Calculated properties

the gas-phase silylation RuOF4 + Si2Cl6 → RuO(SiCl3)F3 + SiCl3F / ωB97X-D3(BJ) / length of the newly formed Si–F bond in the second product: 1.58 angstrom / BO_Mayer(Si–F) of the new bond in product 2: 1.18 / Hirshfeld charge of the silicon atom in the second product: 0.42 e
transition structure for gas-phase silyl-group transfer between InF3 and Si2Cl6 to form In(SiCl3)F2 and SiCl3F, on the singlet potential energy surface / ωB97X-D3(BJ) / forming Si–F bond length: 1.68 angstrom / Mayer bond index for the forming Si-F bond: 0.82